Q: What does DD-PBE0 on HSE06 geometries give for the vacancy-vacancy pair (V_{In}–V_{O}) in cubic In₂O₃ (charge 0, spin 1/2, on the In site with 6 O at a mean 2.19 Å, about C1 symmetry, nucleus: In with 6 O at 2.13 to 2.24 Å, 4.74 Å from the atom with the most spin) (remark: this charge is never the stable one; the isotropic part lacks core polarization)?
A: The indium-115 isotropic HFC constant is -25.2 MHz and the ¹¹⁵In anisotropic HF coupling A_aniso (A∥ = A_iso + 2A_aniso) is 1.71 MHz.

Q: What does r²SCAN on HSE06 geometries give for the fluorine-fluorine pair (Fᵢ–Fᵢ) in indium gallium zinc oxide InGaZnO₄ in P2/m (Ga and Zn ordered in rows, charge -1, spin 1/2, about Cs symmetry, nucleus: In with 6 O at 2.15 to 2.24 Å, 4.58 Å from the atom with the most spin, mean of 2 alike) (remark: this charge is never the stable one; the isotropic part lacks core polarization)?
A: The indium-115 isotropic HFC constant is -15.5 MHz and the ¹¹⁵In anisotropic HF coupling A_aniso (A∥ = A_iso + 2A_aniso) is 1.95 MHz.